In2Se in P6_3/mmc, point defect Cd_In, 1/16 substitution by HSE06 => density of states N(E) averaged over approximately EF ± 0.4 eV 0.169 states/eV per atom